Calculated properties

formula & symmetry & theory & density of states within about 0.2 eV of the Fermi energy [states/eV per atom] & largest local magnetic moment (spin contribution) [Bohr magnetons] \\
\hline
Zr2TiCu3 & P4/mmm & DFT (LDA) & 1.397 & 0.002 \\